Calculated properties

Crystal	System	Method	Remark	Result
the 180° domain wall on (010) in polar orthorhombic (Pca21) HfO2	with the tetragonal pattern kept and the polar layers in register, strained across the polar axis by +3% along a and 0% along b	HSE06 on r²SCAN+rVV10 geometries	not checked against measurements	wall energy 274.9 mJ/m²
180° polarization domain wall on (11-20) in wurtzite-structure AlN	a-plane (armchair) inversion domain boundary, +1% basal-plane biaxial strain	DFT-r2SCAN	not checked against measurements	wall energy 270.6 mJ/m²; barrier for the whole wall to move one step 276.3 mJ/m²; change in polarization across the wall 260.1 μC/cm²
180° polarization domain wall on (10-10) in wurtzite-structure Al0.833Mg0.083Zr0.083N	zigzag IDB* wall, 1 random configuration, cell size 216 sites	r²SCAN+rVV10	not checked against measurements	wall energy 210 mJ/m²
(100)-oriented 180° domain boundary in polar orthorhombic Hf0.5Zr0.5O2, space group Pca2_1	with the tetragonal pattern reversed and the polar layers in register, cations ordered in planes that alternate along c, at -3% biaxial strain across the polar axis	LDA on r²SCAN+rVV10 geometries	not checked against measurements	wall energy 101.6 mJ/m²; barrier for the whole wall to move one step (with oxygen crossing the cation plane) 76.6 mJ/m²
180° polarization domain wall on (21-30) in wurtzite-structure AlP	IDB* with kinks 2.5 u.c. apart, migration step = shift of the existing kinks, -3% biaxial strain ⊥ c	r²SCAN+rVV10	not checked against measurements	wall energy 297.5 mJ/m²; barrier for the whole wall to move one step 194.8 mJ/m²; field that removes the barrier for the whole wall to move at 0 K 30 MV/cm; change in polarization across the wall 198.1 μC/cm²
180° polarization domain wall on (11-20) in wurtzite-structure ZnS	a-plane (armchair) inversion domain boundary, -4% basal-plane biaxial strain	r²SCAN+rVV10	not checked against measurements	wall energy 272.3 mJ/m²; barrier for the whole wall to move one step 182.3 mJ/m²; field that removes the barrier for the whole wall to move at 0 K 28 MV/cm; change in polarization across the wall 144.7 μC/cm²
180° polarization domain wall on (21-30) in wurtzite-structure Ga0.815Sc0.185N	IDB* model, kink interval 2½ cells, step mechanism: kink motion, random configurations: 1, sites: 216	LDA on r²SCAN+rVV10 geometries	not checked against measurements	wall energy 291 mJ/m²
the 180° domain wall on (21-30) in wurtzite Al0.667Sc0.333N	an IDB* with a kink every 2½ cells, whose step moves those kinks, one random arrangement of 216 sites	HSE06 on r²SCAN+rVV10 geometries	not checked against measurements	wall energy 203 mJ/m²
180° polarization domain wall on (11-20) in wurtzite-structure Ga0.567Sc0.433N	armchair 180° wall, one random site decoration, 240 sites	PBEsol on r²SCAN+rVV10 geometries	not checked against measurements	wall energy 196 mJ/m²; mean barrier for the wall to move one step, held flat 130 mJ/m²
(100) boundary between ferroelectric domains with polarizations 180° apart in tetragonal PbTi0.667Zr0.333O3	random solid solution, one 180-site model	r²SCAN on r²SCAN+rVV10 geometries	not checked against measurements; the walls aren't all flat	wall energy 150 mJ/m²
(100)-oriented 180° domain boundary in polar orthorhombic Zr0.75Hf0.25O2, space group Pca2_1	with the tetragonal pattern kept and the polar layers in register, cations ordered with one Hf in each 12-atom cell	r²SCAN+rVV10	not checked against measurements; the cell's two walls differ	wall energy 232.5 mJ/m²; barrier for the whole wall to move one step (with oxygen staying in its cation tetrahedron) 93.2 mJ/m²; field that removes the barrier for the whole wall to move at 0 K (with oxygen staying in its cation tetrahedron) 6.5 MV/cm
(010)-oriented 180° domain boundary in polar orthorhombic ZrO2, space group Pca2_1	half-cell-shifted polar layers with the tetragonal pattern kept, -3% in-plane biaxial strain, plane ⊥ polar axis	r²SCAN+rVV10	not checked against measurements	wall energy 335 mJ/m²; barrier for the whole wall to move one step (with oxygen staying in its cation tetrahedron) 16.2 mJ/m²; field that removes the barrier for the whole wall to move at 0 K (with oxygen staying in its cation tetrahedron) 1.0 MV/cm; change in polarization across the wall (with oxygen staying in its cation tetrahedron) 128.5 μC/cm²; expansion across the wall 10 pm
180° polarization domain wall on (10-10) in wurtzite-structure CdSe	zigzag polarity-inversion boundary (IDB*), -3% strain along both axes perpendicular to the polar axis	DFT-PBEsol	not checked against measurements	wall energy 114.4 mJ/m²; barrier for the whole wall to move one step 239.1 mJ/m²; change in polarization across the wall 108.5 μC/cm²
(11-20)-oriented 180° wall in LiTaO3 (R3c)	Y wall, (0001) biaxial strain ε = +1%	r²SCAN+rVV10	not checked against measurements	wall energy 78.4 mJ/m²; barrier for the whole wall to move one step 21.3 mJ/m²; field that removes the barrier for the whole wall to move at 0 K 2.8 MV/cm; change in polarization across the wall 116.9 μC/cm²; expansion across the wall 0 pm; largest Bloch-like polar displacement in the wall 0.01 Å
the 180° domain wall on (10-10) in wurtzite Al0.833Sc0.083Y0.083N	the zigzag inversion boundary IDB*, one random arrangement of 216 sites	r²SCAN on r²SCAN+rVV10 geometries	not checked against measurements	wall energy 187 mJ/m²; mean barrier for the wall to move one step, held flat 491 mJ/m²
the 180° domain wall on (10-10) in wurtzite AgI	the zigzag inversion boundary IDB*, at +3% biaxial strain across the polar axis	r²SCAN+rVV10	not checked against measurements	wall energy 4 mJ/m²; barrier for the whole wall to move one step 50.2 mJ/m²; field that removes the barrier for the whole wall to move at 0 K 15 MV/cm; change in polarization across the wall 37.3 μC/cm²
180° polarization domain wall on (31-40) in wurtzite-structure BN	an IDB* broken by a kink at every 3.5 cells, which steps forward by shifting these kinks along	LDA on r²SCAN+rVV10 geometries	not checked against measurements	wall energy 964.3 mJ/m²; barrier for the whole wall to move one step 475.0 mJ/m²
180° polarization domain wall on (11-20) in wurtzite-structure Al0.875La0.125N	armchair 180° wall, one random site decoration, 240 sites	PBEsol on r²SCAN+rVV10 geometries	not checked against measurements	wall energy 249 mJ/m²; mean barrier for the wall to move one step, held flat 235 mJ/m²
(110)-oriented 180° domain boundary in polar orthorhombic Hf0.75Zr0.25O2, space group Pca2_1	with the tetragonal pattern kept and the polar layers in register, cations ordered with one Zr in each 12-atom cell	DFT-r2SCAN	not checked against measurements	wall energy 346.5 mJ/m²; barrier for the whole wall to move one step (with oxygen staying in its cation tetrahedron) 56.5 mJ/m²; change in polarization across the wall (with oxygen staying in its cation tetrahedron) 104.1 μC/cm²
the 180° domain wall on (10-10) in wurtzite Al0.954B0.046N	the zigzag inversion boundary IDB*, one random arrangement of 216 sites	r²SCAN on r²SCAN+rVV10 geometries	not checked against measurements	wall energy 232 mJ/m²; mean barrier for the wall to move one step, held flat 531 mJ/m²
180° polarization domain wall on (31-40) in wurtzite-structure GaN	IDB* with kinks 3.5 u.c. apart, migration step = shift of the existing kinks, -3% biaxial strain ⊥ c	HSE06 on r²SCAN+rVV10 geometries	not checked against measurements	wall energy 408.8 mJ/m²; barrier for the whole wall to move one step 196.5 mJ/m²